Compound; Symmetry; Functional; Total magnetic moment per atom [μB per atom]; measured
Rh5(BF4)F14; P-1; DFT (r2SCAN); 0.00; -
CoP; P63/mmc; r²SCAN+rVV10; 0.00; -
trigonal Fr3NiFe2O6; P-3; r²SCAN+U; 0.00; -
orthorhombic Sr2MnN3; Cmcm; DFT (r2SCAN); 0.00; -
trigonal Au2HfS3; P-3m1; r²SCAN+rVV10; 0.00; -
tetragonal CoBr2 (cobalt(II) bromide); I-42d; r²SCAN+rVV10; 0.00; -
RbTlBr4; I41/a; r²SCAN+rVV10; 0.00; -
monoclinic Cs2K7Ti4HF26; Cm; DFT (r2SCAN); 0.00; -
monoclinic BaY2TiO6; C2/m; DFT (r2SCAN); 0.00; -
orthorhombic Sn3O5; Pbca; r²SCAN+rVV10; 0.00; -
orthorhombic Ca2Sc2O5; Cmcm; DFT (r2SCAN); 0.00; -
monoclinic Mg2Fe13V8O32; C2/m; DFT (r2SCAN); 0.04; -
orthorhombic Ta5Si4; Pnma; DFT (r2SCAN); 0.00; -
PdCuC; P63/mmc; DFT (r2SCAN); 0.00; -
monoclinic BiFeO3 (bismuth ferrite); Cc; DFT (r2SCAN); 0.00; BiFeO3 (perovskite): saturation moment per atom = 0.01 μB (in a saturating field, 5 K, weak ferromagnetism of canted antiferromagnet, epitaxial film, SQUID magnetometry)
orthorhombic Mn4IrGa; Amm2; DFT (r2SCAN); 0.00; -
tetragonal CaNiAu5As3; I4mm; DFT (r2SCAN); 0.00; -
trigonal AlN (aluminum nitride); P3m1; DFT (r2SCAN); 0.00; -
hexagonal NiPdGe; P-62m; DFT (r2SCAN); 0.00; -
orthorhombic Gd2Ni2O5; Pnnm; r²SCAN+U; 0.00; -
monoclinic SbAs (antimony arsenide); P2/m; DFT (r2SCAN); 0.00; -
monoclinic GeN; P21/m; DFT (r2SCAN); 0.00; -
monoclinic LaPdBi2; P21/m; r²SCAN+rVV10; 0.00; -
triclinic RbNaCoMnSe3; P-1; DFT (r2SCAN); 0.00; -